Q: What does r2SCAN give for Ca2MgIr4Ge3 (101) [P-4m2, #115] (outermost layer MgIr, subsurface IrGe)?
A: The electron work function is 4.16 eV.

Q: What does r2SCAN give for N hopping between interstitial positions in wurtzite BeO (-3 charge state)?
A: The migration energy (Em) for three-dimensional transport is 2.94 eV.

Q: What does r2SCAN give for a N–Zn defect pair (N_O–Zn_Sn) in rutile SnO2 (remark: N_O(+4) may not be converged; the host may rearrange around N_O(+4))?
A: The Eb (> 0 is attractive) for (N_O–Zn_Sn)^{+3} from N_O^{+4} + Zn_Sn^{-1} is 5.88 eV.

Q: What does r2SCAN with HSE06 band edges give for a S vacancy defect (Vac_S) in ordered CuGaSe0.5S1.5 [C2, #5] (4c (0.25, 0.24, 0.25)) (remark: further charges may be stable)?
A: The unpaired-electron count n_unp at a net charge of 0 is 0.00, the unpaired-electron count n_unp at a net charge of -1 is 1 and the unpaired-electron count n_unp at a net charge of -2 is 0.00.

Q: What does r2SCAN with HSE06 band edges give for a Si-on-C antisite defect (Si_C) in 4H-SiC (site 2a: 0 0 0.19)?
A: The unpaired-electron count n_unp at a net charge of +1 is 1 and the unpaired-electron count n_unp at a net charge of 0 is 0.00.

Task: estimate the r2SCAN result for the (011) surface of LaGe5 [Immm] (ending in Ge over Ge and Ge and, on the other side, ending in Ge over La).
Answer: surface energy γ̄ (mean of top and bottom surfaces) 0.85 J/m2 and mean tensile surface stress τ (in-plane average) 1.3 N/m

Task: estimate the r2SCAN result for D0a TiCu3 (010) (outermost layer a half-occupied layer of Cu, subsurface TiCu).
Answer: surface energy γ 2.08 J/m2

Q: What does r2SCAN give for B hopping between interstitial positions in garnet Y3Al5O12 (+3 charge state)?
A: The migration energy (Em) for three-dimensional transport is 1.27 eV.

Task: estimate the r2SCAN result for CaAg2IrF8 (001) [P2/m, #10] (outermost layer a half-occupied layer of Ag, subsurface F).
Answer: surface energy γ 0.55 J/m2

Task: estimate the r2SCAN+U result for SrNi2(PO4)2 (01-1) [P-1, #2] (outermost layer O, subsurface O and O).
Answer: Ni magnetic moment (topmost sites, within atomic spheres) 1.65 Bohr magnetons

Q: What does DD-RSH-CAM give for a Cu vacancy defect (Vac_Cu) in CuZn2AlS4 [I-42m, #121]?
A: The acceptor ionization energy (0/-1) is 1.22 eV and the trap depth Ec − Et (0/-1) is 2.72 eV.

Q: What does r2SCAN+rVV10 with HSE06 band edges give for Cl on the F site (Cl_F) in C32H22F10N2O6 [P-1, #2] (2i site, fractional coordinates 0.26, 0.74, 0.56, in equilibrium with the competing phases the host would decompose into)?
A: The ΔEf(q = 0) with the Fermi energy at the VBM is -0.07 eV.

Task: estimate the HSE06 result for B on Si's site next to B on Si's site in Si2N2O [Cmc21] (remark: the host may rearrange around B_Si–B_Si(0)).
Answer: Eb (> 0 is attractive) for (B_Si–B_Si)^{0} from B_Si^{0} + B_Si^{0} 1.26 eV

Task: estimate the r2SCAN result for Na2ZnS2 (010) [Ibam, #72] (outermost layer Na, subsurface S).
Answer: surface energy γ 0.33 J/m2

Q: What does r2SCAN give for a neutral Ga vacancy defect (Vac_Ga) in Ga4Al5 [Cmmm, #65] (gallium-rich environment)?
A: The formation enthalpy is 0.41 eV.

Q: What does r2SCAN give for LaCo4B4 (110) [P4_2/n, #86] (outermost layer a half-occupied layer of La, subsurface B)?
A: The directionally averaged tensile surface stress is 2.9 N/m.

Q: What does r2SCAN+U give for SrV13O18 [P1]?
A: The total magnetic moment per atom is 0.00 μB/atom.

Task: estimate the r2SCAN result for HfFe6Ga6 (011) [Immm, #71] (outermost layer a half-occupied layer of Fe, subsurface 2 Ga).
Answer: directionally averaged tensile surface stress 1.5 N/m

Q: What does r2SCAN give for Y3AsO6 (110) [Cmc2_1, #36] (outermost layer Y, subsurface O, from the bulk band edges)?
A: The ionization potential (IP) is 5.02 eV.

Q: What does r2SCAN+rVV10 give for ZrSnS4 [Pmn21]?
A: The cell volume per atom is 23.3 Å³ per atom.

Q: What does r2SCAN+rVV10 with HSE06 band edges give for a Te-on-Al antisite defect (Te_Al) in LiAlTe2 [I-42d, #122]?
A: The zero-phonon line for electron capture in charge state 0 is 1.57 eV, the relaxation energy for electron capture in charge state 0 is 0.49 eV, the mean phonon energy ħω for electron capture at q = 0 is 22 meV, the classical barrier height Eb for radiationless electron capture at defect charge 0 is 0.60 eV, the photoluminescence peak energy for radiative recombination of a conduction-band electron with the defect in charge state 0 is 1.08 eV and the emission linewidth at room temperature for electron capture by the 0 charge state is 0.39 eV.

Q: What does r2SCAN give for cubic perovskite CsCdF3 (110) [Pm-3m, #221] (outermost layer a half-occupied layer of F, subsurface CsCdF, from the bulk band edges)?
A: The ionization potential (IP) is 7.80 eV.

Q: What does r2SCAN+rVV10 give for TaSe2 [P63/mmc] (layer: kind 2 of 2)?
A: The electron affinity EEA of the free-standing monolayer is 5.38 eV, the vertical distance between the top and bottom atoms of a layer is 3.35 Å, the layer-to-layer distance in the crystal is 6.34 Å and the shortest distance between atoms in adjacent layers is 3.64 Å.

Q: What does r2SCAN with HSE06 band edges give for Si on P's site in CaCuP [P63/mmc] (in the growth that favours it most) (remark: further charges may be stable)?
A: The formation energy (EF = Eg/2) is -0.09 eV.

Q: What does r2SCAN with HSE06 band edges give for N on O's site in CaH2P2O7 [C2/c] (site 4e at 0 0.53 0.25, in the growth that favours it most)?
A: The ΔEf(q = +3) with the Fermi energy at the VBM is 0.40 eV, the ΔEf(q = +2) with the Fermi energy at the VBM is 1.21 eV, the ΔEf(q = 0) with the Fermi energy at the VBM is 3.48 eV and the ΔEf(q = -1) with the Fermi energy at the VBM is 6.21 eV.

Q: What does r2SCAN+U give for a configurationally random alloy of Co0.75Ni0.25Ta2O6 [P4_2/mnm, #136]?
A: The site-averaged size of the atomic-sphere spin moment on cobalt is 2.62 Bohr magnetons and the site-averaged size of the atomic-sphere spin moment on nickel is 1.72 Bohr magnetons.

Q: What does r2SCAN+rVV10 give for the (001) surface of Sr2In3Bi3 [Pmmm] (ending in InBi over In)?
A: The electron work function is 4.39 eV.

Task: estimate the r2SCAN with HSE06 band edges result for O on the As site (O_As) in Al5As3S3 [Pmm2, #25] (Wyckoff position 1c at (0.5, 0, 0.26), growth conditions giving the defect its lowest formation energy) (remark: further charges may be stable).
Answer: formation energy (EF = Eg/2) 2.27 eV

Task: estimate the r2SCAN result for the (100) surface of Gd3Co2Ge4 [C2/m] (ending in half a plane of Gd over Ge).
Answer: directionally averaged tensile surface stress 1.2 N/m

Q: What does r2SCAN+rVV10 give for Sc(NH3)Br3 (010) [P-1, #2] (outermost layer Br, subsurface Br and H)?
A: The directionally averaged tensile surface stress is 0.1 N/m.

Task: estimate the r2SCAN result for Y5Ge2O12 (100) [C2/m, #12] (outermost layer YGe2O4, subsurface 4 O).
Answer: electron work function 2.66 eV

Task: estimate the r2SCAN result for the (0001) surface of Zr5C3N2 [R-3m] (ending in half a plane of N over Zr, C and Zr).
Answer: surface energy γ̄ (mean of top and bottom surfaces) 2.82 J/m2 and mean tensile surface stress τ (in-plane average) -2.1 N/m